cation-codoped polar orthorhombic Hf0.5Zr0.5O2 containing Al (6.25% of cation sites) and Ta (6.25% of cation sites) (epitaxially strained to the (001) plane of the polar phase at -2% biaxial strain, in its own lowest-energy orientation, single Hf14Zr14Al2Ta2O64 SQS) was studied in r²SCAN+rVV10, where its effective coordination of Ta atoms equals 6.5, its average bond length of Ta equals 2.035 Å, its effective coordination of O atoms equals 3.3 and its average bond length of O equals 2.111 Å.